Simulation summary

We ran HSE06 on Ga in place of Si at the interface of Al(001) on Si(001) (1.69×10¹⁴ per cm²) (remark: another sort of site lies lower; an idealized interface; the same calculation in r2SCAN failed its lab check) and found that its shift of the electron barrier (doped less clean) is 0.03 eV. When Ga in place of Si at the interface of C54-TiSi2(010) on Si(001) (0.67×10¹⁴ per cm²) is calculated with r²SCAN (remark: an idealized interface; this method failed its lab check), the shift of the electron barrier (doped less clean) is 0.01 eV. We ran r²SCAN on gallium replacing germanium at the interface between NiGe(001) and Ge(001) (1.03×10¹⁴ cm⁻²) (remark: the Fermi level reaches a band edge; an idealized interface; this method failed its lab check) and found that its shift of the electron barrier (doped less clean) is -0.01 eV. We ran r²SCAN on Ge-for-Ga/In substitution at the TiN(001)/In₀.₅Ga₀.₅As(001) heterointerface (0.72×10¹⁴ cm⁻²) (remark: the Fermi level reaches a band edge; an idealized interface; this method failed its lab check on Si and Ge) and found that its shift of the electron barrier (doped less clean) is -0.18 eV. We ran r²SCAN on La segregated on the Ti site at the C49-TiSi₂(010)/Si(001) contact interface (1.69×10¹⁴ cm⁻²) (remark: a lone dopant may differ; an idealized interface; this method failed its lab check) and found that its shift of the electron barrier (doped less clean) is -0.04 eV. We ran r²SCAN on beryllium substituting for gallium at the Pt(001)/GaAs(001) interface (0.78×10¹⁴ cm⁻²) (remark: a nearly equal site gives another shift; an idealized interface; this method failed its lab check on Si and Ge) and found that its shift of the electron barrier (doped less clean) is 0.01 eV. When TiC(111)/4H-SiC(0001) interface with As substituted for Si (3.05×10¹⁴ cm⁻²) is calculated with HSE06 (remark: a lone dopant may differ; an idealized interface; the same calculation in r2SCAN failed its lab check on Si and Ge), the shift of the electron barrier (doped less clean) is -0.28 eV. We ran r²SCAN on P in place of Si at the interface of PdSi(001) on Si(111) (0.65×10¹⁴ per cm²) (remark: a nearly equal site gives another shift; an idealized interface; this method failed its lab check) and found that its shift of the electron barrier (doped less clean) is 0.00 eV. When F as an interstitial at the interface of NiGe(010) on Ge(001) (1.55×10¹⁴ per cm²) is calculated with HSE06 (remark: another sort of site lies lower; a coarse k-mesh; a lone dopant may differ; an idealized interface; the same calculation in r2SCAN failed its lab check), the shift of the electron barrier (doped less clean) is -0.16 eV. We ran HSE06 on palladium contact on GaN, Pd(001)/GaN(0001), with zinc on the gallium site at the interface (1.42×10¹⁴ cm⁻²) (remark: a coarse k-mesh; a lone dopant may differ; an idealized interface; the same calculation in r2SCAN failed its lab check on Si and Ge) and found that its shift of the electron barrier (doped less clean) is 0.12 eV. When substitutional Pt on the Ni site at the NiSi(212)/Si(001) interface (1.69×10¹⁴ cm⁻²) is calculated with HSE06 (remark: an idealized interface; the same calculation in r2SCAN failed its lab check), the shift of the electron barrier (doped less clean) is 0.01 eV. When NiGe(212)/Ge(001) contact with P dopant atoms on interfacial Ge sites (1.55×10¹⁴ cm⁻²) is calculated with HSE06 (remark: a coarse k-mesh; an idealized interface; the same calculation in r2SCAN failed its lab check), the shift of the electron barrier (doped less clean) is -0.02 eV.